First-principles data

| Formula | Symmetry | Theory | Calculated smallest direct gap [eV] |
|---|---|---|---|
| Ca3SO6 | P21/m | HSE06@PBE | 5.335 |